Computed values

Ba2Zn(101) (I4/mcm), slab thickness = 5.5 Å | optPBE-vdW (remark: doubtful: it includes the strain energy of another functional's geometry) | surface energy 0.42 J/m2
TaRuAu(110) (I4mm), slab thickness = 11.7 Å | PET-OMAD-S (machine-learned potential) | surface energy 1.93 J/m2
Cu5In(100) (Cmmm), slab thickness = 7.6 Å | HSE06 (remark: doubtful: it includes the strain energy of another functional's geometry) | surface energy 1.18 J/m2
Sn2SbSe4(100) (Fdd2), slab thickness = 6.9 Å | HSE06 (remark: doubtful: it includes the strain energy of another functional's geometry) | surface energy 0.19 J/m2
Y3Ni2Si2(010) (Immm), slab thickness = 6.1 Å | r2SCAN | surface energy 1.61 J/m2
tetragonal zircon BiVO4 (I41/amd), (100) surface, 11.0 Å film | HSE06 | surface energy 0.29 J/m2
Mg3Y4Ru2(110) (P2/m), slab thickness = 10.2 Å | PBEsol | surface energy 1.26 J/m2
RhAl2(10-10) (P-62m), slab thickness = 18.4 Å | r2SCAN | surface energy 1.86 J/m2
Zr2AlSi2 (C2/c), (010) surface, 7.8 Å film | PET-OMAD-S (machine-learned potential) | surface energy 1.74 J/m2
palladium(II) selenide(101) (P42/mmc), slab thickness = 9.5 Å | PBEsol | surface energy 0.59 J/m2
TiMo8(100) (C2/m), slab thickness = 12.0 Å | EAM (force field) | surface energy 2.80 J/m2
InBiSe2(11-20) (R3m), slab thickness = 6.3 Å | r2SCAN | surface energy 0.35 J/m2
LaAsS(010) (Pnma), slab thickness = 9.8 Å | r2SCAN+D3(BJ)-ATM | surface energy 1.40 J/m2
Hf4CuZn3 (P4/mmm), (110) surface, 6.8 Å film | r2SCAN | surface energy 1.89 J/m2
MgCd2ZnS4(11-20) (R3m), slab thickness = 4.0 Å | WC (remark: doubtful: it includes the strain energy of another functional's geometry) | surface energy 0.43 J/m2
Li2BrI(010) (Cm), slab thickness = 6.5 Å | HSE06 | surface energy 0.15 J/m2
Au6Ag2Ge (Cmmm), (010) surface, 14.1 Å film | r2SCAN+SOC | surface energy 1.02 J/m2
TiCu2 (P6/mmm), (10-10) surface, 7.3 Å film | EAM (force field) | surface energy 1.65 J/m2
Nb2WMoC4 (P3m1), (11-20) surface, 7.4 Å film | HSE06 (remark: doubtful: it includes the strain energy of another functional's geometry) | surface energy 3.13 J/m2
AgZnAsO4(100) (I-4), slab thickness = 7.5 Å | MACE-MPA-0+D3(BJ) (machine-learned potential) | surface energy 0.82 J/m2
PdNiF2(11-20) (R-3m), slab thickness = 4.3 Å | r2SCAN (remark: doubtful: it includes the strain energy of another functional's geometry) | surface energy 0.75 J/m2
SmScSi(001) (I4/mmm), slab thickness = 7.8 Å | MACE-MPA-0 (machine-learned potential) | surface energy 0.69 J/m2
CoCu6Al(11-20) (R-3m), slab thickness = 8.0 Å | EAM (force field) | surface energy 1.52 J/m2
VMoSi(10-10) (P-62m), slab thickness = 11.5 Å | PBEsol | surface energy 2.80 J/m2
CoPdSi4(11-20) (R-3m), slab thickness = 3.9 Å | PBEsol | surface energy 1.48 J/m2
RbK3Na2As2(11-20) (P3m1), slab thickness = 10.6 Å | LDA (remark: doubtful: it includes the strain energy of another functional's geometry) | surface energy 0.36 J/m2
ZrTi4(100) (I4/m), slab thickness = 13.1 Å | HSE06 (remark: doubtful: it includes the strain energy of another functional's geometry) | surface energy 1.81 J/m2
RhPd5 (P4/mmm), (110) surface, 3.9 Å film | PET-MAD-S 1.6 (machine-learned potential) | surface energy 1.91 J/m2
Pd6SnTe2 (I4mm), (100) surface, 8.0 Å film | r2SCAN | surface energy 0.94 J/m2
MgLaCu2Ga2(11-20) (P-3m1), slab thickness = 8.5 Å | r2SCAN+SOC (remark: doubtful: it includes the strain energy of another functional's geometry) | surface energy 1.20 J/m2
PdNi2Zn3(110) (P4/mmm), slab thickness = 5.9 Å | GAM (remark: doubtful: it includes the strain energy of another functional's geometry) | surface energy 1.45 J/m2
CsHO (Pnma), (100) surface, 8.8 Å film | HSE06 | surface energy 0.18 J/m2